Simulation summary

Crystal & Symmetry & Case & Theory & Remark & Result \\
\hline
sapphire (alumina) & - & Mg–H complex (Mg_Al–H_i), charge -1, spin 1/2, about C3 symmetry, nucleus: Al with 6 O at 1.86 to 1.98 Å, 3.66 Å from the atom with the most spin, mean of 3 alike & HSE & this charge is never the stable one & quadrupole coupling constant CQ(²⁷Al) 2.08 MHz; asymmetry parameter η 0.58; spin density integrated over the atom's Voronoi cell 0.002 electrons; s contribution to the site's PAW-sphere spin magnetisation 0.001 electrons; p-projected spin magnetization within the atom's PAW sphere 0.001 electrons \\
wurtzite AlN & P63mc & Si on N's site, charge +2, spin 3/2, about C3v symmetry, nucleus: Al with 3 N at 1.84 Å and 1 Si at 2.39 Å, 2.39 Å from the atom with the most spin, mean of 3 alike & HSE & - & quadrupole coupling constant CQ(²⁷Al) 16.5 MHz; asymmetry parameter η 0.04; spin density integrated over the atom's Voronoi cell 0.162 electrons; s contribution to the site's PAW-sphere spin magnetisation 0.006 electrons; p-projected spin magnetization within the atom's PAW sphere 0.041 electrons; d-orbital spin population in the atom's PAW sphere 0.021 electrons \\